Computed values

Compound  System  Functional  Remark  Energy change of the overall reaction per etched atom [eV]
(10-14) MnCl2  reaction Mn* + 2 Cl* + 2 Hacnac(g) → Mn vacancy + Mn(acnac)2(g) + 2 HCl(g) (acnac = 4-iminopent-2-en-2-olate) at a top Mn atom (originally bonded to 5 Cl), in-plane supercell area: 1.58 nm2  ωB97M-V//r2SCAN+rVV10  r2SCAN+rVV10 missed its lab check on which materials etch; a structure isn't fully relaxed; another spin state is close in energy  3.97